Computed values

PET-OMat-S (machine-learned potential) run on Ti2N2O (Cmc21, orthorhombic), -3% uniaxial strain along [100] finished: energy relative to the unstrained cell = 4.497 meV/atom, uniaxial stress, positive in tension = -2.833 GPa
LDA run on WS3 (P-421m, tetragonal) finished: hole mass (harmonic mean over directions) = 0.638 m_e
MS2 run on Ga2AlAsSb2 (Imm2, orthorhombic), -2% biaxial strain in the (001) plane finished: calculated band gap = 0.54 eV
CHGNet 0.3.0 (machine-learned potential) run on ordered Zr0.5Ti0.5N (R-3m, rhombohedral), -1% biaxial strain in the (0001) plane finished: energy relative to the unstrained cell = 1.369 meV/atom, mean in-plane stress, positive in tension = -2.082 GPa
PBE run on ordered Sn0.5Ge0.25Si0.25 (P3m1, trigonal) finished: bulk modulus = 50 GPa
HSE03 run on CdI2-type MgI2 (P-3m1), +0.8% biaxial strain in the (0001) plane finished: calculated band gap = 4.17 eV
SevenNet-0 (machine-learned potential) run on Na2FeVO4 (C2/m) (remark: without LO-TO splitting) finished: top optical phonon = 514 cm-1
RPBE run on WNBr, sheet finished: density of states within about 0.2 eV of the Fermi level = 0.571 states/eV per atom
PET-OMAD-S (machine-learned potential) run on NaBiS2 (R-3m, rhombohedral) finished: lowest optical phonon at the zone centre (negative if imaginary) = 92.73 cm⁻¹
PBEsol run on Ta5HfC3Si3 (Cm, monoclinic), -2% biaxial strain in the (001) plane finished: lattice constant a = 19.40 Å, lattice constant b = 3.070 Å, lattice constant c = 5.631 Å, density = 12.22 g/cm³, mean distance to the nearest neighbour = 2.249 Å, shortest distance from Si to its first shell of neighbours = 2.391 Å
HSE06 run on Y2GaAlO6 (R3) finished: calculated band gap = 6.11 eV
PBE+D3(BJ) run on Mo4Te3 (R-3m, rhombohedral) finished: volume = 19.0 Å³/atom
PBEsol run on TbCoAgB2 (I-4m2, tetragonal) finished: volume = 12.2 Å³/atom
WC run on SnO2 (P6222, hexagonal) finished: calculated band gap = 1.99 eV; vs lab value: SnO2 (tetragonal, P42/mnm): band gap 3.54 eV (300 K)
PBE run on V3Mo2B (P4132) finished: energy of formation = 0.01 eV/atom
PBE run on Co3NiSi4 (R3), -1.5% uniaxial strain along [1-100] finished: lattice constant c = 7.759 Å, density = 6.615 g/cm³, mean distance to the nearest neighbour = 2.316 Å, shortest distance from Si to its first shell of neighbours = 2.293 Å, longest distance from Si to its first shell of neighbours = 2.787 Å, mean transverse strain = 0.429 %
PBEsol run on BeNi (Pm-3m), +0.8% biaxial strain in the (001) plane (remark: without LO-TO splitting) finished: top optical phonon = 498 cm-1
PBE run on PbCoSO (Cmcm, orthorhombic) finished: density of states within about 0.2 eV of the Fermi level = 0.494 states/eV per atom, spin polarisation near the Fermi level = -88.84 %, largest spin moment on one atom = 2.356 μB
PET-OMat-S (machine-learned potential) run on Fe4Mn (I4/mmm, tetragonal) finished: bulk modulus = 165 GPa
r2SCAN run on ordered Sn0.125Si0.875 (P-43m, cubic), +1% biaxial strain in the (001) plane finished: lowest optical phonon at the zone centre (negative if imaginary) = 107.8 cm⁻¹
MACE-MPA-0 (machine-learned potential) run on Ca2AlTaO6 (I4/m, tetragonal), at 4 GPa finished: volume = 11.2 Å³/atom
LDA run on CoPSe3 (R-3), at 4 GPa finished: density of states within about 0.2 eV of the Fermi level = 0.381 states/eV per atom
PBE run on rutile-type ZnF2, -1.5% uniaxial strain along [001] finished: static permittivity = 8.2
PBE run on SnGe6SeTe6 (Cm, monoclinic) finished: shortest distance from Te to its first shell of neighbours = 2.833 Å, longest distance from Te to its first shell of neighbours = 3.331 Å
r2SCAN run on face-centered cubic Co, spins alternating (001) planes finished: density = 8.837 g/cm³, mean distance to the nearest neighbour = 2.365 Å; vs lab value: Co (fcc, Fm-3m): density 8.8 g/cm³ (298 K)
LDA+U run on Fe2OF3 (Cmcm, orthorhombic), +0.5% biaxial strain in the (001) plane (remark: not the ground state; doubtful) finished: density of states within about 0.4 eV of the Fermi level = 0.317 states/eV per atom, spin polarisation near the Fermi level = -100 %
r2SCAN run on GaAl2BBi4 (P3m1, trigonal) finished: calculated band gap = 0.00 eV
WC run on ordered ZnS0.75Se0.25 (R-3m, rhombohedral), at 1.5 GPa finished: volume = 16.2 Å³/atom
r2SCAN run on B2 YZn (Pm-3m, cubic) (remark: without LO-TO splitting) finished: top optical phonon = 149 cm-1
r2SCAN run on BaSrIn2O5 (Cc), +0.5% uniaxial strain along [100] finished: mean electron mass = 0.30 m_e
PBE+D3(BJ) run on Na2Cd3Te4 (P-43m, cubic) finished: hole mass (harmonic mean over directions) = 0.280 m_e, shear modulus (Hill average) = 2.21 GPa, Young's modulus (Hill average) = 6.48 GPa, elastic constant C11 = 40.05 GPa, elastic constant C12 = 26.75 GPa
SevenNet-0 (machine-learned potential) run on Mg2TiGeO6 (R3, rhombohedral) finished: energy of formation = -2.56 eV/atom